At the GGA-PBEsol level, MoReS2Te2(110) surface in Imm2 (15.1 Å film) shows a surface energy of 0.6 J/m².
At the DFT-LDA level, ScIn3Al2N6 in Cm shows a theoretical band gap of 1.1 eV.
At the MACE-MPA-0 (machine-learned potential) level, Pb2ZrNbO6 in Fm-3m shows a GH of 44.53 GPa, an aggregate Young's modulus Y (VRH) of 122.1 GPa, a largest normal-mode wavenumber at the simulation cell's Brillouin-zone center of 672.5 1/cm, a VRH Poisson's ratio of 0.371, a polycrystalline longitudinal elastic wave velocity vl of 5.192 km s⁻¹ and a S-wave velocity of the polycrystalline material of 2.353 km s⁻¹.
According to PBE+rVV10L, c-BAs(110) surface (20.4 Å film) has a VBM depth below vacuum of 5.1 eV.
At the DFT-LDA level, AuBe5-type ZrNi5 in F-43m (remark: doubtful) shows a DOS within ~0.4 eV of EF of 1.163 states/eV per atom and a spin polarization near EF of -18.18 %.
According to r²SCAN, a V(Ti)^{0} center in TiIrO4 in Cmmm (24-atom cell) has a DOS within ~0.4 eV of EF of 0.539 states/eV per atom.
According to PBE+D3(BJ), TiVTe4 in P2/m has a lattice parameter along the a axis of 6.334 angstrom, a lattice parameter b of 3.644 angstrom, a unit-cell parameter c of 6.340 angstrom, a D_calc of 6.912 g/cm³, an average distance from each atom to its closest neighbor of 2.708 angstrom and a β angle of the conventional unit cell of 90.21 °.
At the DFT-LDA level, pyrite PdSe2(001) surface (12.2 Å film) shows a DOS within ~0.2 eV of EF of 0.458 states/eV per atom.
According to GGA-PBEsol, a V(Mo)^{0} center in MoAlB MAB phase (30-atom cell) has a DOS within ~0.4 eV of EF of 0.311 states/eV per atom.
At the GGA-PBEsol level, a Ti(i)^{0} center in Ag2Ti3TeP6O24 in R3 (36-atom cell) shows a total spin magnetic moment of the cell of 4 Bohr magnetons.
At the GGA-PBEsol level, B2 NiMn(110) surface in Pm-3m (4.1 Å film) shows a DOS within ~0.2 eV of EF of 0.651 states/eV per atom, a spin polarization near EF of -18.61 % and a largest atomic spin magnetic moment of 3.493 Bohr magnetons.
According to EAM (force field), the (0001) surface of δ-Pd2Al3 in P-3m1 (20.9 Å film) has a surface energy of 0.9 J/m².
At the PBEsol+D3 level, Cd3Hg2S4Se(11-20) surface in R3m (6.4 Å film) shows a conduction band minimum below the vacuum level of 4.1 eV.
According to GGA-PBEsol, a Ga(Si) center in Ni2SiO4 in Fd-3m (1 in 4) has a total spin magnetic moment of the cell of 15 Bohr magnetons and a largest atomic spin magnetic moment of 1.514 Bohr magnetons.
According to GGA-PBEsol, the (11-20) surface of Hg2SSe in P3m1 (8.5 Å film) has a VBM depth below vacuum of 5.5 eV.
According to SCAN, InAl2Sb3 in P3m1 (remark: doubtful: it includes the strain energy of another functional's geometry) has an enthalpy of formation of -0.2 eV atom⁻¹.